Within r²SCAN+D3(BJ), BrNO (space group Pnma) is found to have a GH of 5.32 GPa, a polycrystalline Young's modulus (Hill) of 13.82 GPa and a Voigt-Reuss-Hill Poisson ratio ν_VRH of 0.300.
I2Br (space group C2) was studied in HSE06+D3 (remark: doubtful: it relaxed to a cell whose proportions differ from the given one's by over 8%), where its V/N equals 45.6 Å^3/atom.
Zn4SSe2Te (space group Pmm2) was studied in DFT-LDA, where its formation energy equals -0.64 eV/atom.
AlBeIrZr (space group F4̄3m) was studied in DFT (PBEsol) (remark: without LO-TO splitting), where its top zone-centre optical mode equals 362 cm-1.
AlO₄P (space group P2₁) was studied in SevenNet-0 (machine-learned potential), where its energy per atom referenced to the P6422 structure equals -10.13 meV/atom.
CmCl₃ (space group P6₃/m) (+3.6% shear strain between [11-20] and [1-100]) was studied in DFT (r2SCAN), where its wavenumber of the lowest-lying optical phonon at the Brillouin zone centre (negative if imaginary) equals 63.61 cm-1.
Within MACE-MPA-0 (machine-learned potential), Cr₃FeHf₂ (space group R3̄m) is found to have a V/N of 14.8 Å^3/atom.
Within rev-vdW-DF2, Pb2Li2STeF2 (space group P4mm) is found to have a formation energy of -1.48 eV/atom.